Calculated properties

hydroxyl-covered α-Al₂O₃(0001) surface bearing 15.3 bridging OH groups nm⁻², reaction O-H* + SiMe2(NMe2)2 → O-SiMe2(NMe2)* + HNMe2 (first ligand exchange), 1.37 nm² surface cell | r2SCAN+rVV10 (remark: this method missed its lab check on barriers) | activation barrier (from the adsorbed state): 1.90 eV | transition-state energy (relative to the separated reactants): 1.07 eV | reverse barrier (from the adsorbed products): 2.50 eV | overall barrier (largest rise from any state to a later one, desorption included): 1.90 eV
hydroxylated (101) face of α-cristobalite (SiO₂) bearing 4.9 Q³ silanols per nm², etch step (*NH)SiF3 + HF(g) + H2O(g) → *NH2 + H2O(g) + SiF4(g) (HF breaking the last Si-N back bond, with H2O as the proton's relay), 1.63 nm² surface cell | HSE06-D3(BJ)//r2SCAN+rVV10 with a CCSD(T) cluster correction (remark: r2SCAN+rVV10 missed its lab check on barriers; a lower path may exist) | activation barrier (from the adsorbed state): 1.07 eV | transition-state energy (relative to the separated reactants): -0.11 eV | reverse barrier (from an intermediate): 1.26 eV | overall barrier (largest rise from any state to a later one, desorption included): 1.07 eV
Si(001) surface with a 2×1 surface unit cell and H termination, reaction SiH3(g) + H* → SiH4(g) (abstraction by a radical) at a surface Si atom, 2.36 nm² surface cell | rev-vdW-DF2//r2SCAN+rVV10 (remark: r2SCAN+rVV10 missed its lab check on barriers; a barrierless path may exist) | activation barrier (from the adsorbed state): 0.02 eV | transition-state energy (relative to the separated reactants): -0.20 eV | reverse barrier (from the adsorbed products): 0.56 eV | overall barrier (largest rise from any state to a later one, desorption included): 0.23 eV
unmodified β-Si₃N₄(0001) surface, etch step *NH2 + *NH → *N + NH3(g) (NH3 forming from NH2 and a neighbouring NH; once the site has reacted with 3 HCl), 1.50 nm² surface cell | rev-vdW-DF2//r2SCAN+rVV10 (remark: not checked against measurements; the initial surface may have a lower form; the surface is metastable, as it has a lower form) | activation barrier: 1.08 eV | reverse barrier (from the adsorbed products): 1.36 eV | overall barrier (largest rise from any state to a later one, desorption included): 1.84 eV
otherwise uncovered (10-10) surface of AlN, reaction In(CH3)3(g) + NH2* → NH(In(CH3)2)* + CH4(g) (exchange with a surface group; the two bonds swap partners) at a surface Al atom, H bonded to a neighbouring N, A = 1.23 nm² per cell | HSE06-D3(BJ)//r2SCAN+rVV10 (remark: not checked against measurements; the reference surface relaxed to a lower form; the surface rearranged as it relaxed) | activation barrier (from the adsorbed state): 1.86 eV | transition-state energy (relative to the separated reactants): -0.77 eV
otherwise clean Si(001)-(2×1) with a Ge top layer, reaction SiHCl* → Si* + HCl(g) (elimination from an adsorbed fragment; the group's Cl leaves with one of its own H atoms) bridging neighbouring atoms of two dimers in one row (Ge and Ge), 2.36 nm² surface cell | rev-vdW-DF2//r2SCAN+rVV10 (remark: not checked against measurements; a lower path may exist; the products lie above the transition state; the saddle covers only part of the step) | activation barrier (from the start of the path): 0.80 eV | overall barrier (largest rise from any state to a later one, desorption included): 1.55 eV
clean TiN (100) facet, reaction acetone → C3H6O* (in which its C bonds to the surface's N), 1.16 nm² supercell | optB88-vdW//r2SCAN+rVV10 (remark: r2SCAN+rVV10 missed its lab check on barriers) | activation barrier (from the adsorbed state): 0.70 eV | transition-state energy (relative to the separated reactants): -0.45 eV